First-principles data

* polar orthorhombic (Pca21) Hf0.5Zr0.5O2 with Sr on 3.12% of the cation sites and compensating vacancies on 1.56% of the O sites, clamped to the polar phase's (111) plane at -2% biaxial strain, in its own lowest orientation, one quasi-random Zr16Hf15SrO63 cell: LDA (remark: not checked against measurements) total energy relative to the ferroelectric orthorhombic (Pca2_1) film 0.0 meV per formula unit
* HfO2 with the monoclinic P21/c structure, La acceptors on 6.25% of the cation sublattice, O-site vacancies (1.56%) providing charge compensation, Hf30La2O63 SQS supercell, one configuration, matched to the polar phase's (001) plane at +2% biaxial strain, own lowest-energy orientation: r²SCAN (remark: not checked against measurements) total energy relative to the ferroelectric orthorhombic (Pca2_1) film -58.7 meV per formula unit
* antipolar orthorhombic (Pbca) ZrO2 with Ga on 6.25% of the cation sites and compensating vacancies on 1.56% of the O sites, clamped to the polar phase's (001) plane at +2% biaxial strain, in its own lowest orientation, one quasi-random Zr30Ga2O63 cell: PBEsol (remark: not checked against measurements) total energy relative to the ferroelectric orthorhombic (Pca2_1) film 1.4 meV per formula unit
* Hf0.5Zr0.5O2 + 6.25 at.% Sr (cation basis), orthorhombic Pbca, antipolar, with 3.12% of O sites empty to balance the dopant charge, Hf15Zr15Sr2O62 SQS supercell, one configuration, matched to the polar phase's (111) plane at -2% biaxial strain, own lowest-energy orientation: r²SCAN (remark: not checked against measurements) total energy relative to the ferroelectric orthorhombic (Pca2_1) film -27.2 meV per formula unit
* Hf0.5Zr0.5O2 (polar orthorhombic, No. 29) doped with La and Ta on 6.25% and 6.25% of the cation sites respectively, Hf14Zr14La2Ta2O64 SQS supercell, one configuration, matched to the polar phase's (001) plane at -2% biaxial strain, own lowest-energy orientation: r²SCAN (remark: not checked against measurements) total energy relative to the ferroelectric orthorhombic (Pca2_1) film -20.3 meV per formula unit
* tetragonal (P42/nmc) ZrO2 with Zn on 3.12% of the cation sites and compensating vacancies on 1.56% of the O sites, clamped to the polar phase's (111) plane at 0% biaxial strain, in its own lowest orientation, one quasi-random Zr31ZnO63 cell: PBEsol (remark: the same calculation in r2SCAN+rVV10 missed its lab check) total energy relative to the ferroelectric orthorhombic (Pca2_1) film 13.0 meV per formula unit
* polar orthorhombic ZrO2 with Ce substituting for 6.25% of the cations, Zr30Ce2O64 SQS supercell, one configuration, matched to the polar phase's (111) plane at +1% biaxial strain, own lowest-energy orientation: r²SCAN (remark: not checked against measurements) total energy relative to the ferroelectric orthorhombic (Pca2_1) film 0.0 meV per formula unit
* tetragonal (P42/nmc) ZrO2 with Mg on 6.25% of the cation sites and compensating vacancies on 3.12% of the O sites, clamped to the polar phase's (001) plane at 0% biaxial strain, in its own lowest orientation, one quasi-random Zr30Mg2O62 cell: r²SCAN (remark: the same calculation in r2SCAN+rVV10 missed its lab check; the polar phase is strongly distorted) total energy relative to the ferroelectric orthorhombic (Pca2_1) film -3.7 meV per formula unit
* polar orthorhombic (Pca21) ZrO2 with Gd on 12.5% of the cation sites and compensating vacancies on 3.12% of the O sites, clamped to the polar phase's (001) plane at 0% biaxial strain, in its own lowest orientation, one quasi-random Zr28Gd4O62 cell: r2SCAN+rVV10 (remark: not checked against measurements; a more distorted form of the stress-free polar phase is lower) total energy relative to the ferroelectric orthorhombic (Pca2_1) film 0.0 meV per formula unit
* antipolar ZrO2, orthorhombic, SG 61 (Pbca), εxx = εyy = 0% referred to the polar phase's (101) plane, this phase's own lowest-energy orientation: r2SCAN+rVV10 (remark: not checked against measurements) total energy relative to the ferroelectric orthorhombic (Pca2_1) film -12.7 meV per formula unit
* Lu-doped, O-deficient tetragonal ZrO2 (P42/nmc) with Lu on 6.25% of cation sites and compensating vacancies on 1.56% of O sites, Zr30Lu2O63 SQS supercell, one configuration, matched to the polar phase's (001) plane at 0% biaxial strain, own lowest-energy orientation: r2SCAN+rVV10 (remark: this method missed its lab check) total energy relative to the ferroelectric orthorhombic (Pca2_1) film 12.3 meV per formula unit
* polar orthorhombic Hf0.5Zr0.5O2 with Ti substituting for 12.5% of the cations, Hf14Zr14Ti4O64 SQS supercell, one configuration, matched to the polar phase's (111) plane at 0% biaxial strain, own lowest-energy orientation: HSE06 on r2SCAN+rVV10 geometries (remark: not checked against measurements) total energy relative to the ferroelectric orthorhombic (Pca2_1) film 0.0 meV per formula unit
* HfO2 + 6.25 at.% Lu (cation basis), orthorhombic Pbca, antipolar, with 1.56% of O sites empty to balance the dopant charge, Hf30Lu2O63 SQS supercell, one configuration, matched to the polar phase's (001) plane at -2% biaxial strain, own lowest-energy orientation: PBEsol (remark: not checked against measurements) total energy relative to the ferroelectric orthorhombic (Pca2_1) film -42.9 meV per formula unit
* Pbcn-phase HfO2 with Y and Nb substituting 6.25% and 6.25% of the cations, respectively, Hf28Y2Nb2O64 SQS supercell, one configuration, matched to the polar phase's (001) plane at 0% biaxial strain, own lowest-energy orientation: r2SCAN+rVV10 (remark: not checked against measurements) total energy relative to the ferroelectric orthorhombic (Pca2_1) film 79.3 meV per formula unit
* HfO2 + 6.25 at.% Gd (cation basis), orthorhombic Pbca, antipolar, with 1.56% of O sites empty to balance the dopant charge, Hf30Gd2O63 SQS supercell, one configuration, matched to the polar phase's (001) plane at -1% biaxial strain, own lowest-energy orientation: HSE06 on r2SCAN+rVV10 geometries (remark: not checked against measurements) total energy relative to the ferroelectric orthorhombic (Pca2_1) film -15.8 meV per formula unit
* HfO2 (polar orthorhombic, No. 29) doped with La and Ta on 6.25% and 6.25% of the cation sites respectively, Hf28La2Ta2O64 SQS supercell, one configuration, matched to the polar phase's (001) plane at -2% biaxial strain, own lowest-energy orientation: LDA (remark: not checked against measurements) total energy relative to the ferroelectric orthorhombic (Pca2_1) film -23.6 meV per formula unit
* Be-doped, O-deficient tetragonal Hf0.5Zr0.5O2 (P42/nmc) with Be on 3.12% of cation sites and compensating vacancies on 1.56% of O sites, Zr16Hf15BeO63 SQS supercell, one configuration, matched to the polar phase's (001) plane at +2% biaxial strain, own lowest-energy orientation: r2SCAN+rVV10 (remark: this method missed its lab check; the tetragonal cell is distorted, and is tetragonal only on average) total energy relative to the ferroelectric orthorhombic (Pca2_1) film 18.2 meV per formula unit
* t-phase HfO2 (space group P42/nmc) with 12.5 cation% Ti, Hf28Ti4O64 SQS supercell, one configuration, matched to the polar phase's (001) plane at +2% biaxial strain, own lowest-energy orientation: r2SCAN+rVV10 (remark: this method missed its lab check; the tetragonal cell is distorted, and is tetragonal only on average) total energy relative to the ferroelectric orthorhombic (Pca2_1) film 14.4 meV per formula unit
* Y-doped, O-deficient tetragonal Hf0.5Zr0.5O2 (P42/nmc) with Y on 12.5% of cation sites and compensating vacancies on 3.12% of O sites, Hf14Zr14Y4O62 SQS supercell, one configuration, matched to the polar phase's (111) plane at -2% biaxial strain, own lowest-energy orientation: LDA (remark: the same calculation in r2SCAN+rVV10 missed its lab check) total energy relative to the ferroelectric orthorhombic (Pca2_1) film -41.9 meV per formula unit
* tetragonal polymorph of Hf0.5Zr0.5O2 (P42/nmc), Hf16Zr16O64 SQS supercell, one configuration, matched to the polar phase's (011) plane at 0% biaxial strain, own lowest-energy orientation: PBEsol (remark: the same calculation in r2SCAN+rVV10 missed its lab check) total energy relative to the ferroelectric orthorhombic (Pca2_1) film 55.9 meV per formula unit
* polar orthorhombic ZrO2 with Ce substituting for 12.5% of the cations, Zr28Ce4O64 SQS supercell, one configuration, matched to the polar phase's (001) plane at 0% biaxial strain, own lowest-energy orientation: r2SCAN+rVV10 (remark: not checked against measurements) total energy relative to the ferroelectric orthorhombic (Pca2_1) film 0.0 meV per formula unit
* Nd-doped, O-deficient tetragonal ZrO2 (P42/nmc) with Nd on 6.25% of cation sites and compensating vacancies on 1.56% of O sites, Zr30Nd2O63 SQS supercell, one configuration, matched to the polar phase's (111) plane at 0% biaxial strain, own lowest-energy orientation: HSE06 on r2SCAN+rVV10 geometries (remark: the same calculation in r2SCAN+rVV10 missed its lab check; the tetragonal cell is distorted, and is tetragonal only on average) total energy relative to the ferroelectric orthorhombic (Pca2_1) film 2.6 meV per formula unit
* La-doped, O-deficient tetragonal HfO2 (P42/nmc) with La on 12.5% of cation sites and compensating vacancies on 3.12% of O sites, Hf28La4O62 SQS supercell, one configuration, matched to the polar phase's (001) plane at -2% biaxial strain, own lowest-energy orientation: PBEsol (remark: the same calculation in r2SCAN+rVV10 missed its lab check; the polar phase is strongly distorted; the tetragonal cell is distorted, and is tetragonal only on average) total energy relative to the ferroelectric orthorhombic (Pca2_1) film -24.5 meV per formula unit
* vacancy-compensated, anion-doped Pca2₁ Hf0.5Zr0.5O2 with N on 3.12% of anion sites and 1.56% of O sites empty, Hf16Zr16O61N2 SQS supercell, one configuration, matched to the polar phase's (111) plane at +2% biaxial strain, own lowest-energy orientation: PBEsol (remark: not checked against measurements) total energy relative to the ferroelectric orthorhombic (Pca2_1) film 0.0 meV per formula unit